First-principles data

| compound | symmetry | system | theory | remark | result |
|---|---|---|---|---|---|
| Pd6Te5Se | R32 | - | GGA-PBE | - | mean density of states in a window of roughly ±0.4 eV centred on E_F 0.530 states/eV per atom |
| SrInAl2As | P3m1 | Sb substituting for As, 1 in 6 | optB86b-vdW | - | mean density of states in a window of roughly ±0.4 eV centred on E_F 0.368 states/eV per atom |
| Mo₂TiWTe₈ | Cm, monoclinic | As_Te center (site 2 of 4), 1 in 16 | rVV10 | - | mean density of states in a window of roughly ±0.4 eV centred on E_F 0.419 states/eV per atom |
| YSc2N3 | P-3m1 | - | GGA-PBEsol | - | mean density of states in a window of roughly ±0.4 eV centred on E_F 0.041 states/eV per atom |
| Ta7NbC8 | C2/m | - | GGA-PBEsol | - | mean density of states in a window of roughly ±0.4 eV centred on E_F 0.314 states/eV per atom |
| Sn₄SSe₅Te₂ | P3m1, trigonal | - | vdW-DF-cx | - | mean density of states in a window of roughly ±0.4 eV centred on E_F 0.292 states/eV per atom |
| TiSi | Cmmm, orthorhombic | Hf_Ti center, 25% Hf | r²SCAN | - | mean density of states in a window of roughly ±0.4 eV centred on E_F 0.554 states/eV per atom |
| CrNbP | Pnma, orthorhombic | Zr_Nb center, 25% Zr | revPBE | doubtful: the cell's symmetry or starting geometry may have kept it from a lower structure | mean density of states in a window of roughly ±0.4 eV centred on E_F 0.791 states/eV per atom; DOS spin polarization near E_F 24.63 %; total magnetic moment per cell 5.459 μ_B; maximum spin magnetic moment on a single atom 1.327 μ_B |
| AgEuAs | P6₃/mmc, hexagonal | - | GGA-PBE | - | mean density of states in a window of roughly ±0.4 eV centred on E_F 0.981 states/eV per atom; DOS spin polarization near E_F 84.86 %; maximum spin magnetic moment on a single atom 6.594 μ_B |
| NbMoSn2S5Se3 | Cm | - | r2SCAN+rVV10 | doubtful: the average over energy may be far from the value at the Fermi level itself, and can even change the other way | mean density of states in a window of roughly ±0.4 eV centred on E_F 0.387 states/eV per atom |
| Au3Cd | Pm-3m | neutral Au vacancy, 32-atom cell | GGA-PBE | doubtful | mean density of states in a window of roughly ±0.4 eV centred on E_F 0.331 states/eV per atom |
| NbTaTiO₆ | C2/m, monoclinic | - | r²SCAN | - | mean density of states in a window of roughly ±0.4 eV centred on E_F 0.262 states/eV per atom |
| ReMo₃S₈ | Pmm2, orthorhombic | neutral Re_Mo center (site 1 of 3), 24-atom cell | GGA-PBE | - | mean density of states in a window of roughly ±0.4 eV centred on E_F 0.225 states/eV per atom |
| fluorite-type PtAl2 | Fm-3m | neutral Pt vacancy, 48-atom cell | GGA-PBEsol | - | mean density of states in a window of roughly ±0.4 eV centred on E_F 0.375 states/eV per atom |
| Ni₄As₃Se₅ | R3, rhombohedral | - | GGA-PBE | - | mean density of states in a window of roughly ±0.4 eV centred on E_F 0.535 states/eV per atom |
| TaTi₃Si₈ | C222, orthorhombic | Mn_Ti center (site 2 of 2), 1 in 6 | r²SCAN | - | mean density of states in a window of roughly ±0.4 eV centred on E_F 0.299 states/eV per atom; DOS spin polarization near E_F 6.29 %; total magnetic moment per cell 2.333 μ_B; maximum spin magnetic moment on a single atom 2.488 μ_B |
| ordered TiGe₀.₂₅Si₁.₇₅ | C2, monoclinic | - | GGA-PBE | - | mean density of states in a window of roughly ±0.4 eV centred on E_F 0.362 states/eV per atom |
| ordered Si₀.₅Ge₀.₃₇₅Sn₀.₁₂₅ | P3m1, trigonal | - | vdW-DF-cx | - | mean density of states in a window of roughly ±0.4 eV centred on E_F 0.077 states/eV per atom |
| D019 InTi₃ | P6₃/mmc, hexagonal | - | GGA-PBEsol | doubtful: the average over energy may be far from the value at the Fermi level itself, and can even change the other way | mean density of states in a window of roughly ±0.4 eV centred on E_F 1.198 states/eV per atom |
| Cu₄PtCo₂ | R3m, rhombohedral | under -3.6% of biaxial strain in the (0001) plane | GGA-PBEsol | - | mean density of states in a window of roughly ±0.4 eV centred on E_F 0.760 states/eV per atom; DOS spin polarization near E_F -53.76 %; maximum spin magnetic moment on a single atom 1.680 μ_B |
| NbWO4 | P-6m2 | neutral O vacancy (next to 3 W), 24-atom cell | PBE+D3(BJ) | doubtful | mean density of states in a window of roughly ±0.4 eV centred on E_F 0.348 states/eV per atom |
| Ni₂Co₆SiGe₃ | Pm, monoclinic | - | r²SCAN | - | mean density of states in a window of roughly ±0.4 eV centred on E_F 0.589 states/eV per atom; DOS spin polarization near E_F -31.20 %; maximum spin magnetic moment on a single atom 1.263 μ_B; energy of mixing ΔE_mix (reference states: Co₃NiGe₂ and Co₃NiSi₂, both in space group Pm) 8.567 meV per atom |
| Rh | Fm-3m | Ag substituting for Rh, 1 in 27 | GGA-PBEsol | - | mean density of states in a window of roughly ±0.4 eV centred on E_F 1.404 states/eV per atom |
| Al₈MoTi₃ | Imm2, orthorhombic | neutral Va_Al center (site 6 of 8), 24-atom cell | LDA | - | mean density of states in a window of roughly ±0.4 eV centred on E_F 0.581 states/eV per atom |